crystal & system & method & remark & result \\
\hline
graphene with an adsorbed Pd_2 cluster & lowest-energy geometry found, no chemical reaction with the support & r2SCAN+rVV10 & this method missed its lab check; this method wrongly makes the bulk metal magnetic & excess energy per atom relative to the bulk metal 2.62 eV \\
TiO2 (anatase, 8 f.u. cell, 1 Si in place of Ti) & (001) film at -2% biaxial strain, space group P2, the ideal anatase cell's axes a ≤ b, single domain at 0 K and fixed strain & DFT-LDA & the same calculation in r2SCAN+rVV10 missed its lab check & out-of-plane dielectric constant between fields of ±1 MV/cm 23.7; induced polarization along the film normal at E = 1 MV/cm 2.01 μC cm⁻²; out-of-plane Wst at 1 MV/cm 1.00 J/cm³ \\
bare copper(111) & acetylacetone (enol) adsorbed, 0.88 nm² surface unit cell & transition-state theory on optB88-vdW//r2SCAN+rVV10 & not checked against measurements & Ea(molecular desorption, 250 °C) in the Arrhenius rate law 0.60 eV; decadic logarithm of the molecular desorption rate constant in s⁻¹ at 150 °C 9.3; decadic logarithm of the molecular desorption rate constant in s⁻¹ at 250 °C 10.7; decadic logarithm of the molecular desorption rate constant in s⁻¹ at 350 °C 11.6; decadic logarithm of the molecular desorption rate constant in s⁻¹ at 450 °C 12.2 \\
amorphous InGaZnO4 & H atom (of a hydroxyl; nearest O at 1.021 and 1.58 Å; its O has Ga at 1.88 Å (which has 4 O), Zn at 2.28 Å (5 O), In at 2.31 Å (3 O)) at interstitial H (charge -1; as a hydroxyl; nearest metals Ga at 2.3 Å, Ga at 2.5 Å, Zn at 2.8 Å, In at 2.9 Å and In at 3.0 Å) & r2SCAN meta-GGA & such values missed their lab check, which had only other elements; a learned potential made the glass; it may ionize in a larger cell; metals trap two of the electrons, and in HSE06 such forms are almost never as stable as charge +1; includes a lasting rearrangement of the glass & C_Q(²H) 0.149 MHz; electric field gradient asymmetry parameter 0.03 \\
homogeneous gas reaction in which MoCl4 and SiH2I2 swap ligands to yield MoCl3I and SiH2ClI & - & PBE0-D3(BJ)//ωB97X-D3(BJ) & not checked against measurements & Δ‡H at 298 K (triplet PES, referenced to separated reactants) 49.1 kJ/mol \\
surface reaction Ti(CH3)Cl3* + AlH3* → Ti(CH3)Cl2* + AlH3Cl* on the Al-terminated γ-TiAl(110) surface & - & harmonic transition-state theory on r2SCAN+rVV10//rev-vdW-DF2 & the same calculation in rev-vdW-DF2 missed its lab check on barriers; the slab's lower magnetic state isn't used & base-10 logarithm of the per-site forward rate constant in s⁻¹ at 200 °C and unit coverages -0.5; base-10 logarithm of the per-site forward rate constant in s⁻¹ at 300 °C and unit coverages 1.9; base-10 logarithm of the per-site forward rate constant in s⁻¹ at 400 °C and unit coverages 3.6 \\
the aqueous cleavage of the Si-O bond of SiH(OH)2-OSiH3 (a cluster model of hydrogen silsesquioxane) by F⁻ & 3 further explicit waters, etchant at 1 mol/L, associative path & ωB97M-V/C-PCM//B3LYP-D4 & this method missed its lab check & Gibbs free energy barrier at 25 °C (largest rise from the reactants or any preceding minimum) 48.0 kJ/mol; lg(k/s⁻¹) per bond from Eyring theory at 25 °C and c(etchant) = 1 mol/L 4.4 \\
α-quartz silicon(IV) oxide & As_Si-H_i pair, charge state 0, C1 symmetry & PBEsol at r2SCAN's lattice & - & length of the defect's H-O bond 0.990 Å; H...O separation between the hydrogen of the defect and the closest acceptor it points towards 1.666 Å \\